Calculated properties

| formula | system | method | remark | solute contribution to the specific grain boundary resistance [fΩ m²] | resistance-area product [fΩ m²] | mean electron reflectivity [%] | Landauer conductance per unit cross-sectional area [×10¹⁵ S/m²] |
|---|---|---|---|---|---|---|---|
| Ru substituting for Sc at the Σ11 (113)[1-10] symmetric tilt grain boundary in L12 Al3Sc | 1.81 solute atoms per nm² | LAK + Landauer transport | the same calculation in r2SCAN missed its lab check on pure metals' clean boundaries; may not be converged | 0.26 | 2.03 | 53.7 | 0.2644 |
| Mo at the Σ9 (114)[1-10] symmetric tilt grain boundary in bcc W | occupying W lattice sites, 2.35 solutes per nm² | PBEsol + Landauer transport | the same calculation in r2SCAN missed its lab check on pure metals' clean boundaries; may not be converged | 0.010 | 1.24 | 54.1 | 0.4374 |
| P solutes at the symmetric Σ11 (332)[1-10] tilt boundary in fcc Cu | occupying Cu lattice sites, 3.34 solutes per nm² | LAK + Landauer transport | the same calculation in r2SCAN missed its lab check on pure metals' clean boundaries; may not be converged | 0.211 | 0.398 | 30.9 | 0.7752 |